MgHg2Cd2Se5 (space group I-4m2), interstitial Cu | the study of a defect (r²SCAN+rVV10, against HSE06's band edges) | mid-gap defect formation energy in the most favourable chemical-potential limit 0.46 eV | formation energy of the interstitial with the Fermi level at midgap, referenced to the pure element 0.46 eV